Calculated properties

r2SCAN+rVV10 on r2SCAN geometries gives cleavage fracture on a (001) plane decorated with Al_Mo substitutional defects in molybdenum silicide MoSi2 [I4/mmm] (C11b structure, 2.44 Al per nm² or 1 per 4 primitive cells of the plane, neutral cell, cut between atomic planes 1.33 Å apart, with Si outermost on both sides) (remark: not checked against measurements) a change in work of separation per Al solute atom vs. the undoped crystal, without surface relaxation of -1.85 eV, an ideal cleavage strength (rigid separation, estimated at the opening where the r2SCAN stress peaks) of 32.8 GPa and a relative change in maximum cleavage stress with respect to the pristine crystal, estimated at the separation where the r²SCAN traction peaks of -9.8 %.